{"compound": "InAl3As4 (indium aluminum arsenide)", "space_group": "P-43m, cubic", "system": "point defect Ca_In, ordered phase of the alloy", "method": "DFT-r2SCAN", "shortest Ca–As bond length, q = 0 [angstrom]": 2.76, "Ca off-site displacement, q = 0 [angstrom]": 0.31, "shortest Ca–As bond length, q = -1 [angstrom]": 2.76, "Ca off-site displacement, q = -1 [angstrom]": 0.02}